Simulation summary

| compound | case | functional | remark | transition level above valence band of amorphous La2O3 (+1/0) [eV] | transition level above valence band of amorphous La2O3 (0/-1) [eV] |
|---|---|---|---|---|---|
| defect complex of an oxygen vacancy and an added hydrogen atom near the a-La2O3/a-SiO2 heterointerface | 6.0 Å from interface 1 on the amorphous SiO2 side | r²SCAN | one site in one model; includes a wider rearrangement of the stack; the same calculation in HSE06 missed its lab check | 1.86 | 2.76 |